First-principles data

[TM] tetragonal MgFeSn (P4/nmm, No. 129), spins up-down-up-down: calculated bandgap = 0.00 eV
[DFT (r2SCAN)] rhombohedral Ni3AgCu2Al2 (R3m, No. 160), on the lattice of Ni3AgCu2Sn2: avg. NN distance rNN = 2.497 Å, ⟨d⟩ from the Al site to its 14 NNs = 2.804 Å
[AM05] monoclinic SnPt2SeS2 (C2/m, No. 12): calculated bandgap = 0.00 eV
[DFT (PBEsol)] monoclinic Ni3Pb4 (C2/m, No. 12), on the lattice of Ni3Sn4: DOS within ~0.2 eV of EF = 0.460 states/eV per atom